When the reaction Rh(EtCp)(CO)2* → Rh(cyclo[C(CHCH3)CHCHCHCH])(CO)2* + H* on Rh(111) precovered with 5.7 NH per nm² (1.57 nm² cell) is calculated with harmonic transition-state theory on RPBE//rev-vdW-DF2 (remark: may be too fast, as any rise to the separated fragments isn't counted), the log₁₀ of the forward rate constant k_f (s⁻¹) at 200 °C is 1.9, the log₁₀ of the forward rate constant k_f (s⁻¹) at 300 °C is 3.8, the log₁₀ of the forward rate constant k_f (s⁻¹) at 400 °C is 5.1 and the log10 of the reactive sticking coefficient at 300 °C, neglecting site blocking by the layer is -14.5. We ran harmonic transition-state theory on optB88-vdW//rev-vdW-DF2 on the surface reaction CHCHCCH* + O* ⟶ CHCCHC* + OH* on the Ir(100) slab (remark: the same calculation in rev-vdW-DF2 missed its lab check on barriers) and found that its log10(k_f/s⁻¹) at 200 °C, per site at unit coverages is 2.5, its log10(k_f/s⁻¹) at 300 °C, per site at unit coverages is 4.3, its log10(k_f/s⁻¹) at 400 °C, per site at unit coverages is 5.6 and its log10(k_rev/s⁻¹) at 300 °C, per site at unit coverages is 6.0. We ran harmonic transition-state theory on optB88-vdW//rev-vdW-DF2 on the reaction Ru(C2H5)Cp(CO)2* → Ru(C2H5)(CO)2* + (Cp)* on Ru(0001) precovered with 7.5 CO per nm² (1.59 nm² cell) (remark: the same calculation in rev-vdW-DF2 missed its lab check on clean surfaces' barriers; DFT didn't follow the whole path; may be too fast, as any rise to the separated fragments isn't counted) and found that its log₁₀ of the forward rate constant k_f (s⁻¹) at 200 °C is -5.4, its log₁₀ of the forward rate constant k_f (s⁻¹) at 300 °C is -2.1, its log₁₀ of the forward rate constant k_f (s⁻¹) at 400 °C is 0.2 and its log10 of the reactive sticking coefficient at 300 °C, neglecting site blocking by the layer is -2.3.